First-principles data

With RPBE, we obtain for AuSbTe2O8 (P2) (remark: doubtful: it includes the strain energy of another functional's geometry) a heat of formation of -0.59 eV/atom.
Calculations on BaSrHfNbO6 (F-43m) with DFT-r2SCAN yield a heat of formation of -3.41 eV/atom.
Calculations on tetragonal rutile SnO2 with DFT-PBEsol yield a heat of formation of -1.74 eV/atom. When SnO2 (P42/mnm) is measured, the formation enthalpy is -580.7 kJ/mol (tetragonal, 298 K).
Calculations on PdPt3Ge2Si2 (Pm) with DFT-r2SCAN yield a heat of formation of -0.55 eV/atom.